Zn2HgTe3 [Cc] by HSE06 hybrid DFT => formation energy per atom -0.50 eV/atom
Cr6AgSe8 [R-3] by r2SCAN meta-GGA => elastic modulus C33 178.2 GPa, elastic modulus C44 26.13 GPa, Poisson's ratio (Voigt–Reuss–Hill average) 0.362, longitudinal wave speed cL in a polycrystal 3.643 km/s, aggregate shear-wave velocity VS 1.695 km/s, Debye temperature from elastic constants 215.5 K
ordered CdS0.75Te0.25 [Pm] by r2SCAN meta-GGA (remark: doubtful) => mean high-frequency relative permittivity 6.022, polarization-averaged long-wavelength refractive index 2.454
Sc4As2SbSe [P2/m], +3.6% (001) biaxial strain by PET-OMat-S (machine-learned potential) => atomic volume 22.7 Å³/atom
PtCr [P4/mmm], -3% [001] uniaxial strain, lateral dimensions fixed by mBEEF => density of electronic states g(E) within roughly 0.4 eV on either side of the Fermi level 0.965 states/eV per atom, highest spin moment of any atom 2.760 Bohr magnetons, elastic strain energy 15.77 meV atom⁻¹, uniaxial stress (tension positive) -12.38 GPa [experiment: unstrained PtCr (CuAuI type, P4/mmm): ordered moment = 2.24 μB (for Cr, 300 K, atomically ordered)]
Sn7Si2C3 [P3m1], under an applied pressure of 2 GPa by OFR2 => density of electronic states g(E) within roughly 0.4 eV on either side of the Fermi level 0.377 states/eV per atom
Mn2FeSi [F-43m] by HSEsol (remark: doubtful) => magnetization M 0.50 μB per atom
C34H16 [P21/c], -1.5% biaxial strain in the (001) plane by HSE06+D3 => largest C–ligand distance in the first coordination shell 1.458 Å